fluorinated monoclinic HfO2(001), with 7.6 bridging F per nm², surface O atom (bonded to 2 Hf, and to Si of the adsorbate; 0.4 Å below the adsorbate-free surface's top heavy atom) beside intact adsorbed SiF4, coverage 0.95 per nm² by r²SCAN ΔSCF on r²SCAN+rVV10 geometries (remark: its lab check passed, but had no case like this; one of several forms of this termination; the surface is metastable, as it has a lower form; at best metastable, as a reacted form is lower) -> O 1s binding energy (referenced to the vacuum level of the adsorbate-free surface, calibrated to one measured line) 537.55 eV, E_B(O 1s) − E_B(substrate O 1s) 1.11 eV, O 1s initial-state shift vs. the substrate line 0.24 eV, core-hole screening contribution to the O 1s BE shift relative to the substrate signal 0.87 eV
pristine Cu2O(111), surface O atom (bonded to 3 Cu, and to Si of the adsorbate; level with the adsorbate-free surface's top heavy atom) beside reacted SiH2Cl2 (split into ClH2Si (on Cu and O) and Cl (on Cu)), coverage 0.81 per nm² by HSE06 ΔSCF on r²SCAN+rVV10 geometries (remark: its lab check passed, but had no case like this; another termination may be more stable; the surface is metastable, as it has a lower form; includes a rearrangement of the slab; other products may be lower) -> O 1s binding energy (referenced to the vacuum level of the adsorbate-free surface, calibrated to one measured line) 537.24 eV, E_B(O 1s) − E_B(substrate O 1s) 1.57 eV
amorphous gallium-zinc oxide (2:1 Ga:Zn), Ga atom (bonded to 4 O; 2.53 Å from the defect) at an O vacancy holding two H (charge +2; as one H on metal and a hydroxyl; the missing O was bonded to 2 Ga and 2 Zn; nearest metals Ga at 1.9 Å, Zn at 1.9 Å, Ga at 2.4 Å, Zn at 2.5 Å and Zn at 3.3 Å) by HSE06 on r²SCAN geometries (remark: such values missed their lab check; a learned potential made the glass) -> ⁷¹Ga quadrupole coupling constant (C_Q) -13.1 MHz
adsorbate-free Co(0001), N atom (in C6H14N; bonded to 2 C, and to 2 Co of the surface) of the adsorbed product of the step SiH3(NiPr2) → SiH3* + NiPr2*, coverage 1.19 per nm² by r²SCAN ΔSCF on r²SCAN+rVV10 geometries (remark: its lab check passed, but had no case like this; the product may have lower forms) -> N 1s BE (vs. E_F, one-point calibration to experiment) 397.55 eV
SiO2/relaxed Si0.75Ge0.25(001), Ge atom (bonded to 2 Si at 2.40 to 2.45 Å and 1 Ge at 2.48 Å; 0.0 Å from the defect's centre; 1.0 Å into the Si0.75Ge0.25 from the interface) at a Ge dangling bond (backed by two Si and one Ge) (charge -1; 1.0 Å into the Si0.75Ge0.25 from the interface) in a stack by PBEsol ΔSCF on HSE06 geometries (remark: atoms' shifts narrowly missed their lab check; one small model of the interface; the alloy is an ordered stand-in) -> ΔE_B(Ge 2p) relative to the same atom in the defect-free system -1.13 eV, Ge 2p ΔBE, initial-state part (with defect minus without, same atom) -1.00 eV, final-state (screening) contribution to the Ge 2p binding energy shift relative to the same atom in the defect-free structure -0.13 eV
cubic BAs, Sc substitutional on B (Sc_B), net spin 1 μB at charge +1 and 0 μB at charge 0 by HISS (remark: it has rearranged away from the named sites; from an extrapolated curve; such values missed their lab check) -> Franck–Condon relaxation energy in charge state +1 after a vertical transition from charge state 0 0.61 eV
the gas-phase dissociative electron attachment e⁻ + PdCl2(cod) → PdCl(cod) + Cl⁻, cod: 1,5-cyclooctadiene by PBE0-D3(BJ)//ωB97X-D3(BJ) (remark: not checked against measurements) -> 0 K thermochemical threshold energy -0.60 eV
ordered Hf0.5Zr0.5O2 (space group Pc), Ti-Y pair (Ti_Hf–Y_Zr), polar orthorhombic phase, Hf and Zr in alternate (001) planes, charge 0, spin 1/2, about C1 symmetry, nucleus: Zr with 7 O at 1.98 to 2.29 Å, 3.15 Å from the atom with the most spin by PBEsol on HSE06 geometries (remark: not checked against measurements; a lower, rearranged state exists) -> ⁹¹Zr nuclear quadrupole coupling constant (NQCC) -37.6 MHz